First-principles data

According to r²SCAN, AcPaO4 in R-3m has a net magnetization of 0.00 μ_B/atom.
According to r2SCAN+rVV10, Cs3S5 in P1 has a net magnetization of 0.00 μ_B/atom.
At the r²SCAN level, InNbS2 in P-6m2 shows a net magnetization of 0.00 μ_B/atom.
At the r2SCAN+rVV10 level, KBaAs in F-43m shows a net magnetization of 0.00 μ_B/atom.